Calculated properties

Q: What does r2SCAN+rVV10 give for a surface Rh atom (bonded to 9 Rh, and to Cl of the adsorbate; level with the adsorbate-free surface's top heavy atom; one of 3 alike) beside intact adsorbed SiCl4 on pristine rhodium (111) substrate (coverage = 1.01/nm2) (remark: at best metastable, as a reacted form is lower)?
A: The shortest bond length Rh-Rh is 2.67 Å, the longest bond length Rh-Rh is 2.72 Å and the bond length Rh-Cl (to the adsorbate) is 2.77 Å.